A Si vacancy (charge -1; spin moment 1 μB; 3.5 Å into the Si0.5Ge0.5 from the interface; nearest its centre are Si at 2.0 Å, Ge at 2.0 Å and Ge at 2.1 Å) in a stack of fully strained Si0.5Ge0.5 epilayer on (001)-oriented silicon was studied in PBEsol on HSE06 geometries (remark: atoms' shifts narrowly missed their lab check; one small model of the interface), where its initial-state Ge 2p BE with the defect minus that without it, for one atom 3.7 Å from the defect center equals -0.19 eV, its initial-state Si 2p BE with the defect minus that without it, for one atom 3.7 Å from the defect center equals -0.14 eV, its initial-state Ge 2p core-level shift (CLS) in binding energy due to the defect for a single atom at 3.8 Å from its centre (lower in value of 2 inequivalent sites there) equals -0.31 eV, its initial-state Ge 2p BE shift due to the defect for the atom with the higher of 2 distinct values 3.8 Å from its center equals -0.22 eV, its defect-induced initial-state Si 2p binding-energy shift averaged over 2 atoms 3.9 Å from the defect center (lower-valued of 2 site types at that distance) equals -0.34 eV and its defect-induced ΔE_B(Si 2p) (initial state, averaged over 2 atoms 3.9 Å from the defect center, higher of 2 distinct values there) equals -0.28 eV.